Simulation summary

Calculations on Hf5Zn3 in #123 (-3% (001) biaxial strain) with DFT-LDA (remark: doubtful: the k-mesh, or the interpolation on it, may be too coarse) yield a DOS within ~0.2 eV of EF of 0.680 states/eV per atom.
Calculations on CoPt5Si3 in #119 with r2SCAN meta-GGA yield a DOS within ~0.2 eV of EF of 0.197 states/eV per atom, a VRH shear modulus G of 86.74 GPa, a modulus of elasticity (Hill average) of 231.0 GPa, a c11 of 341.0 GPa, a c12 of 208.1 GPa and a c13 of 141.2 GPa.
With DFT (PBEsol), we obtain for K2Au in #191 a DOS within ~0.2 eV of EF of 0.359 states/eV per atom, an average band velocity magnitude at EF of 6.664 10⁵ m/s, a c11 of 18.55 GPa, a c12 of 21.88 GPa, a c13 of 4.64 GPa and a c33 of 26.99 GPa.
Calculations on YTaPb in P4/nmm (on the lattice of YTaGe) with r2SCAN+rVV10 yield a DOS within ~0.2 eV of EF of 0.785 states/eV per atom.